We ran r2SCAN+rVV10 on a surface Ni atom (bonded to 4 Si, and to Cl and Ta of the adsorbate; 0.4 Å above the adsorbate-free surface's top heavy atom) beside reacted TaCl5 (split into Cl3Ta (on Ni and Si) and 2 × Cl (on Si)) on clean NiSi(010) (Pnma setting, b the shortest axis) (at a coverage of 0.89/nm²) (remark: the thin slab distorts; the surface is metastable, as it has a lower form; other products may be lower) and found that its shortest Ni-Si bond distance is 2.27 Å, its longest Ni-Si bond distance is 2.40 Å, its distance from surface Ni to the bonded Cl atom of the adsorbate is 2.39 Å and its distance from surface Ni to the bonded Ta atom of the adsorbate is 2.86 Å.